## a free-standing (010) film of 4 cation layers cut from polar orthorhombic (Pca21) ZrO2, polar axis c, with 2 × (O replaced by 2 F) on each face per 27 Å² cell
r2SCAN+rVV10 results
remark: not checked against measurements; it may have no barrier to the lower form; only metastable
mean bond length of F bound to 1 cation (at the face with the higher vacuum level): 1.88 Å
mean Bader charge of F bound to 1 cation (at the face with the higher vacuum level): -0.65 e
mean bond length of F bound to 2 cations (at the face with the higher vacuum level): 2.14 Å
mean Bader charge of F bound to 2 cations (at the face with the higher vacuum level): -0.75 e
mean bond length of O bound to 4 cations (at the face with the higher vacuum level): 2.19 Å
mean Bader charge of O bound to 4 cations (at the face with the higher vacuum level): -1.35 e

## a free-standing (110) film of 8 cation layers cut from monoclinic (P21/c) HfO2, with 1 × (O replaced by 2 F) on each face per 38 Å² cell
r2SCAN+rVV10 results
remark: not checked against measurements
mean bond length of F bound to 1 cation (at the surface): 1.91 Å
mean Bader charge of F bound to 1 cation (at the surface): -0.70 e
mean bond length of F bound to 2 cations (at the surface): 2.13 Å
mean Bader charge of F bound to 2 cations (at the surface): -0.76 e
mean bond length of O bound to 3 cations (at the surface): 2.09 Å
mean Bader charge of O bound to 3 cations (at the surface): -1.29 e